| Formula | Symmetry | System | Theory | Remark | Principal ¹⁷⁷Hf hyperfine value (smallest in size) [MHz] | Principal ¹⁷⁷Hf hyperfine value (middle in size) [MHz] | Principal ¹⁷⁷Hf hyperfine value (largest in size) [MHz] |
|---|---|---|---|---|---|---|---|
| monoclinic HfO2 | P21/c | N on O's site next to Sr on Hf's site, charge +2, spin 1/2, on the O site with 3 Hf at a mean 2.08 Å, about C1 symmetry, nucleus: Hf with 7 O at 2.02 to 2.24 Å and 1 N at 2.56 Å, 2.56 Å from the atom with the most spin | HSE06 | the isotropic part lacks core polarization | 12.4 | 13.1 | 15.5 |